Ga2Te5 (digallium pentatelluride) in #12, temperature: 600, bands: hse06, carriers: holes, doping: 19 by strained cells' stresses (r2SCAN+rVV10) → longitudinal modulus used as AMSET input 40 GPa
Ga2SrP2 in #10 by DFT-r2SCAN → net magnetic moment μ 0.00 μB per atom
Cu3TiTe3I in R3m by r2SCAN+rVV10 → density ρ 5.95 g/cm^3, decomposition energy (negative if stable) 16 meV per atom, crystal binding energy relative to isolated atoms 3.69 eV per atom
Cs2S2O6 (cesium dithionate) in #186 by r2SCAN+rVV10 → density ρ 3.68 g/cm^3, decomposition energy (negative if stable) 21 meV per atom, crystal binding energy relative to isolated atoms 4.31 eV per atom [experiment: Cs2S2O6 (hexagonal): density 3.503 g/cm³ (293 K, X-ray)]
Ca3BaNa3 (11-20) surface in #187 by DFT-r2SCAN → electron work function 2.71 eV
Al2BeSiP4 in #82, temperature: 300 by DFT-r2SCAN → c-axis lattice thermal conductivity at 300 K from the Boltzmann transport equation with r2SCAN 76.53 W m⁻¹ K⁻¹
In3CaN4 in #215 by r2SCAN+rVV10 → volume per atom 16.3 Å³ per atom
Dy9H11S8 (10-11) surface in #166 by r2SCAN+rVV10 → surface energy per unit area 1.13 J m⁻²
La2HPO2 in #63 by Meep, on r2SCAN+D4 with the gap of HSE06 → WGP ER (λ = 193 nm) 37.2 dB, optical transmission through the wire-grid polarizer (WGP) at 193 nm 23 %
Ir3Rh2AgSb4Te8 in #147 by r2SCAN+rVV10 → volume per atom 23.0 Å³ per atom
Sr3BaCs4Sb3AsO12 in #146 by DFT-r2SCAN → shear modulus μ 10 GPa, Young's modulus 27 GPa
FeCoAg2O4 in #166, gap: HSE06, wavelength: 193, thickness: 500 by r2SCAN+U with independent particles and HSE06's gap, where absorption reaches 1 per μm (remark: by direct transitions alone, 0.28 eV above the indirect gap) → absorption onset (α = 1 μm⁻¹) 2.78 eV
VFe9Co2Si4 in Cmmm by DFT-PBEsol → phonon contribution to the resistivity at T = 300 K along the best-conducting axis 24.59 uOhm cm, mean spin polarisation of the phonon-limited current -48 %, absolute value of the average spin polarisation of the phonon-limited current 48 %, maximum current spin polarization in any direction (electron–phonon scattering only) 60 %
AlCuSi2P4 in #7 by MPB, on r2SCAN with the gap of HSE06 → smallest centre-to-centre separation of a waveguide pair at λ = 1310 nm 956 nm
TiAlBO5 in #58 by r2SCAN+U → volume per atom 10.3 Å³ per atom
AlTiSiO5 in Pnma by r2SCAN+U → formation energy -3.20 eV per atom